Calculations on the V_{La} defect in rhombohedral perovskite LAO with HSE yield a zero-phonon line for electron capture in charge state -2 of 4.57 eV, a Franck-Condon shift dFC for capture of an electron by a center of charge -2 of 1.24 eV, an average phonon energy for electron capture in charge state -2 of 64 meV, a lower bound on the Huang–Rhys factor S for electron capture in charge state -2 of 19.3, a classical electron capture barrier for charge state -2 of 2.24 eV and a PL band maximum ħω_max for radiative capture of a CBM electron in charge state -2 of 3.33 eV. Calculations on the Hf_{Ba} defect in Ba3Hf2O7 in I4/mmm (4e Wyckoff site, (x, y, z) = (0, 0, 0.19)) with r2SCAN with HSE06 band edges (remark: further charges may be stable) yield an ε(2+/+) − Ev of 4.36 eV, an Ec − ε(2+/+) of 0.83 eV, an ε(+/0) − Ev of 4.47 eV and an Ec − ε(+/0) of 0.72 eV. With HSE, we obtain for the Ca_{Y}–Si_{Y} pair in cubic yttria in Ia-3 (remark: the host may rearrange around Ca_Y–Si_Y(+2)) an association energy for (Ca_{Y}–Si_{Y}) (q = +2) formed from Ca_{Y} (q = 0) + Si_{Y} (q = +2) (> 0 is attractive) of 0.91 eV. With r²SCAN, we obtain for the (111) surface of half-Heusler TiPtSn in F-43m (ending in Sn over Pt and, on the other side, ending in Ti over Pt) an average surface energy of the two slab faces of 1.63 J/m2, a depth of empty surface states below the conduction band minimum of 0.44 eV and a half the trace of the mean surface stress tensor (tensile positive) of 0.1 N/m. Calculations on the V_{Te} defect in Cu2Ga2STe3 in C2 (Wyckoff position 2a (0, 0.73, 0)) with r2SCAN+rVV10 with HSE06 band edges (remark: further charges may be stable) yield a number of unpaired electrons in the +2 charge state of 0.00, a number of unpaired electrons in the 0 charge state of 0.00, a number of unpaired electrons in the -1 charge state of 1 and a number of unpaired electrons in the -2 charge state of 0.00. With r2SCAN with HSE06 band edges, we obtain for K vacancy in K3P6N11 in P4132 (site 4a at 0.38 0.38 0.38, in equilibrium with the phases into which the crystal would decompose) (remark: further charges may be stable) a defect formation enthalpy with the Fermi energy at midgap of 1.05 eV. With r2SCAN with HSE06 band edges, we obtain for Nb2O8ZnZr in P2 a Fermi-level limit for hole doping measured upward from the top of the valence band of 2.40 eV. With r2SCAN+rVV10, we obtain for an electron trapped by its own lattice distortion in Cd2SSe in P-4m2 (remark: no self-trapped carrier was found) an E_trap of 0.00 eV. With HSE, we obtain for the B_{C}–Mg_{Si} pair in 4H-silicon carbide (remark: B_C–Mg_Si can rearrange into a lower defect; shallow levels aren't counted) a minimum stable charge of -3 e. With r2SCAN+rVV10 with HSE06 band edges, we obtain for the Ga_{In} defect in GaInS3 in Cmc21 a number of unpaired electrons in the +2 charge state of 0.00, a number of unpaired electrons in the +1 charge state of 1 and a number of unpaired electrons in the 0 charge state of 0.00. Calculations on a (10-11)-oriented Ni2O6Sr3 surface in R-3c (top layer half a layer of Ni, then O, from the bulk band edges) with r2SCAN+U yield an E_vac − E_CBM of 3.32 eV. Calculations on interstitial H in Lu6WO12 in R-3 with r2SCAN with HSE06 band edges yield an ε(+/0) − Ev of 3.29 eV and an Ec − ε(+/0) of 1.03 eV.